Computed values

When Fe5Si(11-20) surface [P-3m1] (3.9 Å film) is calculated with PBEsol+DMFT, the largest long-lived d-shell local moment in the paramagnetic state is 2.167 μ_B and the largest unscreened (instantaneous) d-shell local moment is 2.543 μ_B.
When NiCuTe [F-43m] is calculated with PBEsol+DMFT, the largest long-lived d-shell local moment in the paramagnetic state is 0.063 μ_B and the largest unscreened (instantaneous) d-shell local moment is 0.928 μ_B.
When Pd2NiSb6 [P-31m] is calculated with PBEsol+DMFT, the largest long-lived d-shell local moment in the paramagnetic state is 0.047 μ_B, the largest unscreened (instantaneous) d-shell local moment is 0.967 μ_B and the ratio of the quasiparticle effective mass to the band mass is 1.049.
We ran PBEsol+DMFT on the Y_Zr defect in Heusler Zr2TiAl (1 in 16) and found that its largest long-lived d-shell local moment in the paramagnetic state is 1.333 μ_B and its largest unscreened (instantaneous) d-shell local moment is 1.987 μ_B.